Crystal  Symmetry  System  Method  Remark  Result
CrRbSe2  R-3m  -  hybrid DFT (HSE06)  -  calculated energy gap 1.77 eV
Be2Cd2SSe4Zn  Cc  58% unlike-species pairs, P1 ordering  hybrid DFT (HSE06)  -  crystallographic density Dx 4.975 g/cm³; mean nearest-neighbour (NN) spacing 2.310 Å; a-axis lattice constant 6.800 Å; length of lattice vector b 20.07 Å; cell parameter along the c axis 6.802 Å; β angle of the conventional unit cell 109.4 deg
SSeSn3Te  Cm  -  DFT (PBEsol)  -  E_form -0.39 eV per atom
C26H10N4  P-1  4 GPa  PET-OMat-S+D3(BJ) (machine-learned potential)  -  softest optical mode frequency at q = 0 (negative if unstable) 61.89 cm-1
AsIn4PSb2  Pmm2  -  hybrid DFT (HSE06)  -  calculated energy gap 0.30 eV
Rh3Ni2Cu  P3m1  -  MGGAC  -  mean density of states in a window of roughly ±0.2 eV centred on EF 0.904 states/eV per atom; DOS spin polarization near EF -18.94 %; maximum atom-resolved spin moment 1.001 Bohr magnetons
La4O12Ti3  R-3  -3% (11-20) biaxial strain  PET-MAD-S 1.6+D3(BJ) (machine-learned potential)  -  energy relative to the unstrained structure 21.25 meV/atom; average in-plane stress (σxx + σyy)/2 (tensile > 0) -9.982 GPa
CdK2SiTe4  Fmm2  +2.25% (010) biaxial strain  PET-OMAD-S (machine-learned potential)  -  mean atomic volume 32.6 Å³/atom
Ca2O3S3Zr2  Fmm2  -  DFT (LDA)  doubtful: it includes the strain energy of another functional's geometry  E_form -2.84 eV per atom
AlCsTe2  Immm  6 GPa  DFT (r2SCAN)  -  mean atomic volume 32.6 Å³/atom
Br6CrNa3  P-31c  -  r2SCAN+rVV10  doubtful: it includes the strain energy of another functional's geometry  E_form -1.66 eV per atom
LaNaO6Zr2  R3  -  HSE06+BSE  doubtful  binding energy of the first direct exciton 0.662 eV; lowest dipole-allowed exciton energy 4.985 eV; n_BSE(589 nm) 2.177
AgFe2Ni4Pt  P4/mmm  -  PBEsol+DMFT  -  maximum dynamically screened moment of a d shell in the paramagnetic state 2.710 Bohr magnetons; largest instantaneous d-shell moment m_inst 2.861 Bohr magnetons
NiSiV  P-62m  -  DFT (r2SCAN)  not the ground state  magnetic moment per atom 0.51 μB/atom
V2WAl  P42/mmc  -  LAK  -  mean density of states in a window of roughly ±0.2 eV centred on EF 1.032 states/eV per atom
As4Pt4Zr3  I-42m  at the lattice parameters of Zr3Pt4Sb4  DFT (r2SCAN)  doubtful  hole effective mass (harmonic mean over directions) 0.236 mₑ